Simulation summary

LAK on r²SCAN geometries run on non-crystalline Ga-Zn oxide of metal composition Ga:Zn = 5:1, H atom (of a hydroxyl; nearest O at 0.968 and 2.27 Å; its O has Ga at 1.93 Å (which has 5 O), Ga at 2.11 Å (4 O)) at interstitial H (charge -1; as a hydroxyl; nearest metals Ga at 2.4 Å, Ga at 2.6 Å, Zn at 2.7 Å, Ga at 3.0 Å and Ga at 3.2 Å) (remark: such values missed their lab check, which had only other elements; a learned potential made the glass; metals trap two of the electrons; includes a lasting rearrangement of the glass) finished: quadrupole coupling C_Q of ²H = 0.292 MHz, field-gradient asymmetry η = 0.09
hybrid DFT (HSE06) run on o-HfO₂ (Pca2₁), P interstitial (remark: the guest may have taken a host atom's site) finished: distance from the P atom to its nearest neighbour, Hf (charge -3) = 2.41 Å
HSE06+D3(BJ)//r²SCAN+rVV10 run on single manganese adatom supported on monolayer PtSe₂ in the 1T phase (remark: the same calculation in r2SCAN+rVV10 missed its lab check on metal adatoms; the adatom is metastable, as it's lower once it enters or rearranges the surface) finished: adsorption energy from the free atom (negative if bound) = -1.949 eV
r²SCAN on HSE06 geometries run on cubic Y2O3 (Ia-3), Ni on Y's site, charge -2, spin 1/2, on the Y site with 6 O at a mean 2.28 Å, about C1 symmetry, nucleus: O with 1 Ni at 2.01 Å and 3 Y at 2.22 to 2.31 Å, 2.01 Å from the atom with the most spin (remark: in a test radical the isotropic part was over 25% off the all-electron value) finished: isotropic ¹⁷O hyperfine coupling a = -8.67 MHz, axial ¹⁷O hyperfine coupling b (A∥ = a + 2b) = -3.55 MHz
PBEsol at r²SCAN's lattice run on cubic BAs (F4̄3m), pair made of a C substitutional on As and a C substitutional on As, charge 0, Cs symmetry, local vibrational mode: the 3rd highest of 12 found about its light atoms (remark: the structure may be metastable in r2SCAN; further local modes may be missing) finished: harmonic wavenumber (64-site cell, one k-point) = 905 cm-1
optB88-vdW//rev-vdW-DF2 run on EtCpH adsorbed on Al-terminated NiAl(100), EtCpH: 1-ethylcyclopentadiene (remark: the same calculation in rev-vdW-DF2 missed its lab check) finished: adsorption energy (negative if bound) = -2.82 eV, formation energy (against CH4(g) and H2(g)) = 4.26 eV
HISS run on O vacancy with added H near the interface of amorphous Al₂O₃ on monolayer MoS₂, depth in a-Al₂O₃ = 1.5 Å, relative to interface 1 (remark: one site in one model; includes a wider rearrangement of the stack; a lower structure may be missing; the passivant doesn't stay bonded at the defect; an unsure charge correction; its depth differs with its charge; not checked against measurements) finished: binding energy (positive if bound) relative to a free H atom (Fermi level at the VBM of monolayer MoS2) = 4.35 eV, binding energy (positive if bound) relative to a free H atom (Fermi level at mid-gap of monolayer MoS2) = 3.28 eV
HSE06 (partly with r²SCAN force constants) + T-matrix run on cubic InP (F4̄3m), C substitutional on P, charge state -1 (remark: not checked against measurements; the defect's scattering is probably a little low; a charged defect's resonance can depend on the cell's size) finished: lowest resonant phonon-scattering frequency (sharp or broad, from the scattering phase shifts) = 3.1 THz
rev-vdW-DF2 on r²SCAN+rVV10 geometries run on single Sr atom on S-deficient freestanding monolayer 1T-PtS₂, with a closest pair of S atoms removed from the top and bottom surfaces (remark: the same calculation in r2SCAN+rVV10 missed its lab check; the empty opening is metastable) finished: binding energy (at its deepest site, against the free atom, positive if bound) = 4.64 eV, energy relative to the free atom (at the transition state for passing through) = -2.13 eV, energy relative to an adatom on the pristine sheet (at its deepest site) = -2.15 eV, energy relative to an adatom on the pristine sheet (at the transition state for passing through) = 0.37 eV
DFT (r2SCAN) run on Ge impurity in the Σ17 (410)/[001] symmetrical tilt grain boundary of fcc Cu, Cu substitutional site, 2.2 Å off the boundary plane, 1 solute/0.79 nm² (remark: this method missed its lab check) finished: segregation energy from a substitutional site in bulk Cu (negative if bound) = -0.16 eV
HSE06-D3(BJ) on r²SCAN+rVV10 geometries run on two WSSe layers sliding from AbA BcB to AbA CaC stacking, the top one Se-W-S and the bottom one S-W-Se from below, at 2 GPa vertical pressure, sites listed from the bottom up, capitals for anions (remark: not checked against measurements) finished: change in the electrostatic potential step (vacuum above minus below) = 111.3 mV, switchable 2D polarization (half the magnitude of the change in the vertical dipole per area) = 0.493 pC/m
r²SCAN ΔSCF run on non-crystalline In-Zn oxide of metal composition In:Zn = 1:5, O atom (neighbours Zn at 1.84 Å (which has 4 O), Zn at 1.98 Å (4 O), Zn at 2.05 Å (5 O), In at 2.16 Å (6 O)), quenched structure 3, no defects (remark: not checked against measurements; a learned potential made the glass) finished: core-level O 1s binding-energy shift (relative to its element's mean in the defect-free film) = -0.60 eV
r²SCAN+rVV10 run on substitutional Ru on the Al sublattice at the Al₃Sc(111)/bilayer graphene coincidence interface, solute at the most open Al position (substitutional), 0.87 nm² per solute, 3:16 matched surface cells, 30° in-plane twist, 1.8% and 1.8% strain on graphene (remark: not checked against measurements; an idealized interface, with no sites tried inside the graphene; a lower, rearranged form isn't counted) finished: segregation energy from a substitutional site in bulk Al3Sc (negative if bound) = 0.78 eV
LC-ωPBE-D3(BJ)/SMD//B3LYP-D4 with no outer waters run on aqueous conversion of [Ni(NH2OH)(OH)(H2O)4]⁺ (octahedral, triplet, ligand bound by 1 amine N, protonated at O on N) to [Ni(NH2O)(H2O)4]⁺ (octahedral, triplet, ligand bound by 1 O on N and 1 amine N), balanced by liquid water; ligand, in any protonation state: hydroxylamine (remark: not checked against measurements) finished: standard Gibbs energy change at 25 °C = 24.9 kJ/mol
ωB97M-V//ωB97X-D3(BJ) run on gas-phase reaction TaHI₄ + H₂ → TaH₂I₃ + HI finished: Eckart tunneling factor at the highest transition state (100 °C) = 1.2, Eckart tunneling factor at the highest transition state (200 °C) = 1.1, Eckart tunneling factor at the highest transition state (300 °C) = 1.1, Eckart tunneling factor at the highest transition state (400 °C) = 1.1
hybrid DFT (HSE06) run on diamond-cubic Ge (Fd-3m), Al on Ge's site next to N on Ge's site, at the measured lattice, charge -1, spin 1/2, about Cs symmetry, nucleus: Ge with 4 Ge at 2.44 to 2.45 Å, 2.45 Å from the atom with the most spin, mean of 2 alike (remark: this charge is never the stable one) finished: net spin on the atom (in its Voronoi cell) = 0.047 electrons, net s spin on the atom (in its PAW sphere) = 0.002 electrons, net p spin on the atom (in its PAW sphere) = 0.014 electrons, net d spin on the atom (in its PAW sphere) = 0.004 electrons
HSE06-D3(BJ)//r²SCAN+rVV10 run on hydroxylated anatase TiO₂(001) surface with a terminal OH density of 4.7 nm⁻², reaction O-H* + O-Ti(OiPr)3* → (O)2Ti(OiPr)2* + iPrOH (later ligand exchange; following O-H* + Ti(OiPr)4 → O-Ti(OiPr)3* + iPrOH; the grafted Ti is bonded to one O and one OH of the surface), 1.28 nm² surface cell (remark: r2SCAN+rVV10 missed its lab check on barriers; the path ends above the lowest product, and the step's own rise may be far lower) finished: overall barrier (largest rise from any state to a later one, desorption included) = 1.45 eV
transition-state theory on RPBE//r²SCAN+rVV10 run on clean InAs(110), reaction MeOH → OMe* + H* (dissociative adsorption), 1.57 nm² surface cell (remark: r2SCAN+rVV10 missed its lab check on barriers) finished: log10 of the rate constant of crossing the barrier in s⁻¹ (from the adsorbed state, 300 °C) = 1.2, log10 of the rate constant of crossing the barrier in s⁻¹ (from the adsorbed state, 400 °C) = 2.9
r²SCAN on r²SCAN+rVV10 geometries run on bare C54-TiSi2(001), C atom (in C9H17N2Zr; bonded to H, 2 C and Zr; one of 5 alike) of reacted ZrCp(NMe2)3 (split into C9H17N2Zr (on Si and Ti) and C2H6N (on Ti)), coverage 0.64 per nm² (remark: the thin slab distorts; the surface is metastable, as it has a lower form; other products may be lower; a charge-transfer final state, so the main line may lie higher) finished: Bader charge of C (with the core hole, counting its charge) = -1.30 e, adsorbate's gain of Bader electrons with the core hole (which overstates the charge transfer) = 0.73
transition-state theory on r²SCAN+rVV10 run on Au monomer on bare GaAs(110) (remark: this method missed its lab check on barriers) finished: rate per path of hopping in the second easiest direction (25 °C) = 1.3e-05 s⁻¹, rate per path of hopping in the second easiest direction (100 °C) = 0.035 s⁻¹, rate per path of hopping in the second easiest direction (250 °C) = 280 s⁻¹, rate per path of hopping in the second easiest direction (400 °C) = 41000 s⁻¹
r²SCAN with a full core hole run on a-InGaZnO (In:Ga:Zn = 2:1:1), O atom (neighbours Ga at 1.91 Å (which has 4 O), Zn at 1.96 Å (4 O), In at 2.24 Å (6 O), In at 2.33 Å (6 O); 2.3 Å from the defect) at an O vacancy (charge +2; the missing O was bonded to 1 In and 2 Ga; nearest metals In at 2.0 Å, Ga at 2.6 Å, Ga at 2.7 Å, Zn at 3.1 Å and Zn at 3.3 Å) (remark: such values missed their lab check; a learned potential made the glass) finished: shift of the onset of the O K-edge absorption (relative to the same atom without the defect) = -0.70 eV, shift of the centroid of the O K-edge absorption (relative to the same atom without the defect) = -0.15 eV
r²SCAN on HSE06 geometries run on beta-Ga₂O₃, pair made of a Ge substitutional on Ga and a Ca substitutional on Ga, charge +1, spin 1/2, on the Ga site with 4 O at a mean 1.84 Å and the Ga site with 6 O at a mean 2.00 Å, about C1 symmetry, nucleus: Ge with 4 O at 1.73 to 1.77 Å, part of the defect, 4.85 Å from the atom with the most spin finished: quadrupole coupling eQVzz/h of ⁷³Ge = -28.4 MHz, net spin on the atom (in its Voronoi cell) = 0.000 electrons
HSE06 (relaxed in HSE06) + transition-state theory with r²SCAN prefactors run on missing oxygen atom in amorphous In-Y oxide with an In-to-Y atomic ratio of 5:1, site-averaged value (remark: a learned potential made the glass; not checked against measurements) finished: log10 of the lowest-barrier hop's rate per second (charge +2, the vacancy moves, at 100 °C) = 4.1, log10 of the lowest-barrier hop's rate per second (charge +2, the vacancy moves, at 250 °C) = 6.6, log10 of the lowest-barrier hop's rate per second (charge +2, the vacancy moves, at 400 °C) = 8.0
DFT (r2SCAN) run on alpha-Al₂O₃, pair made of an Al vacancy and a N substitutional on O, charge -1, C1 symmetry, local vibrational mode: the only one, mainly a stretch of O-N (remark: may lie within the host's longitudinal optical band) finished: share of the mode's kinetic energy (on the defect's N) = 0.28, share of the mode's kinetic energy (on a nearby O) = 0.23, share of the mode's kinetic energy (on an O 1.44 Å from the defect's N) = 0.21, share of the mode's kinetic energy (on an Al 2.02 Å from the defect's N) = 0.03, angle of the motion from the c axis (for the defect's N) = 35 degrees
LC-ωPBE-D3(BJ)/SMD//B3LYP-D4 run on Si–Si bond cleavage in the silicon cluster model SiH₃-SiH₃ by HF₂⁻ in aqueous solution, 1 M etchant, 2 more waters treated explicitly, associative channel (remark: this method missed its lab check) finished: Gibbs energy barrier at 25 °C (largest rise from the reactants or any minimum reached first) = 114.5 kJ/mol, log10 of the Eyring rate per bond in s⁻¹ (25 °C, 1 mol/L of etchant) = -7.3
hybrid DFT (HSE06) run on a regular Hf atom (as a self-trapping site) near the interface of amorphous HfO2 on amorphous SiO2, 0.9 Å into the amorphous HfO2 from interface 2, at a site bonded to 5 O (remark: one site in one model; shallow levels aren't counted) finished: stable charge across the gap of amorphous HfO2 = 0.00 e
ωB97M-V//ωB97X-D3(BJ) run on gas-phase abstraction Ir(cod)Cp + CH3 → Ir(cyclo[CH2CH2CHCHCH2CHCHCH])Cp + CH4, cod: 1,5-cyclooctadiene (remark: this method missed its lab check on activation energies) finished: activation enthalpy at 298 K (from separated reactants, doublet path) = 36.5 kJ/mol
PBEsol (partly with r²SCAN force constants) + T-matrix and Boltzmann transport run on rhombohedral ZnInGaO₄ (R3m), La substitutional on Ga, ordered model, charge q = 0, n_def = 1×10²⁰ cm⁻³ (remark: the same calculation in r2SCAN missed its lab check; the real, disordered material conducts heat much less well) finished: mean phonon-defect scattering rate (1 THz) = 0.66 ns⁻¹, mean phonon-defect scattering rate (1.5 THz) = 9.9 ns⁻¹
optB86b-vdW run on bilayer of H-MoSTe (S-Mo-Te from the bottom) on H-MoSTe (Te-Mo-S from the bottom) sliding from AbA BcB to AbA CaC stacking, bottom-up stacking notation, uppercase anions (remark: not checked against measurements; sensitive to the choice of valence shells) finished: interlayer binding energy = 25.73 meV/Å², sliding barrier = 18.56 meV per unit cell, sliding barrier per area = 1.922 meV/Å², peak interlayer shear stress = 503 MPa
transition-state theory on RPBE//r²SCAN+rVV10 run on hydroxylated monoclinic ZrO₂(1̄11), with 4.5 bridging OH per nm², reaction O-Ti(OiPr)3* + H2O → O-Ti(OH)(OiPr)2* + iPrOH (co-reactant's ligand exchange; following O-H* + Ti(OiPr)4 → O-Ti(OiPr)3* + iPrOH; the grafted Ti is bonded to two O of the surface), 1.33 nm² supercell (remark: r2SCAN+rVV10 missed its lab check on barriers) finished: log10 of the rate of crossing the barrier in s⁻¹ (from the gas at 1 Torr, per free site, 100 °C) = -10.6, log10 of the rate of crossing the barrier in s⁻¹ (from the gas at 1 Torr, per free site, 200 °C) = -7.9, log10 of the rate of crossing the barrier in s⁻¹ (from the gas at 1 Torr, per free site, 300 °C) = -6.2, log10 of the rate of crossing the barrier in s⁻¹ (from the gas at 1 Torr, per free site, 400 °C) = -4.9, log10 of the rate constant of crossing the barrier in s⁻¹ (from the adsorbed state, 100 °C) = -2.6, log10 of the rate constant of crossing the barrier in s⁻¹ (from the adsorbed state, 200 °C) = 0.4
HSE06 (partly with r²SCAN force constants) + T-matrix run on β-Si₃N₄, Zn interstitial, charge-neutral (remark: not checked against measurements; this method makes the pure crystal's conductivity far too high; rough, as an atom is too loosely held to be harmonic) finished: lowest resonant phonon-scattering frequency (sharp or broad, from the scattering phase shifts) = 0.74 THz
DFT-PBEsol run on Zn-substituted perovskite BaZrO₃ (1 Zn on Ba sites per 8 formula units), stress-free, space group P1, pseudocubic axes a ≤ b ≤ c, single domain at 0 K and fixed strain (remark: the same calculation in r2SCAN+rVV10 missed its lab check; the cell is polar, so this may be a frozen ferroelectric's response) finished: lowest principal static permittivity = 34.6, middle principal static permittivity = 36.9, highest principal static permittivity = 43.3